Calculated properties

1. 3C-SiC, C monovacancy, 3C polytype, charge +1, spin 1/2, about Cs symmetry, nucleus: Si with 3 C at 1.86 to 1.90 Å, 3.22 Å from the atom with the most spin, mean of 2 alike: HSE06 (remark: the isotropic part lacks core polarization) weakest principal silicon-29 hyperfine coupling -97.9 MHz, median-magnitude eigenvalue of A(²⁹Si) -100 MHz, ²⁹Si A-tensor eigenvalue of greatest magnitude -150 MHz
2. β-Si3N4 [P63/m], complex formed by interstitial O and a P-on-Si substitution, charge 0, spin 1/2, about Cs symmetry, nucleus: Si with 4 N at 1.73 to 1.75 Å, 3.34 Å from the atom with the most spin, mean of 2 alike: HSE06 (remark: the isotropic part lacks core polarization) weakest principal silicon-29 hyperfine coupling 1.27 MHz, median-magnitude eigenvalue of A(²⁹Si) 2.78 MHz, ²⁹Si A-tensor eigenvalue of greatest magnitude 2.86 MHz
3. diamond cubic Si [Fd-3m], B on Si's site next to interstitial Fe, charge +1, spin 2, about Cs symmetry, nucleus: Si with 4 Si at 2.37 to 2.45 Å and 1 Fe at 2.49 Å, 2.49 Å from the atom with the most spin: HSE06 (remark: the isotropic part lacks core polarization) weakest principal silicon-29 hyperfine coupling -3.38 MHz, median-magnitude eigenvalue of A(²⁹Si) -4.69 MHz, ²⁹Si A-tensor eigenvalue of greatest magnitude -7.25 MHz
4. alpha-quartz SiO2, complex formed by a Mg-on-Si substitution and a C-on-O substitution, charge -1, spin 1/2, about C1 symmetry, nucleus: Si with 3 O at 1.63 to 1.65 Å and 1 C at 1.79 Å, 1.79 Å from the atom with the most spin: HSE06 (remark: the isotropic part lacks core polarization) weakest principal silicon-29 hyperfine coupling 36.6 MHz, median-magnitude eigenvalue of A(²⁹Si) 53.2 MHz, ²⁹Si A-tensor eigenvalue of greatest magnitude 54.0 MHz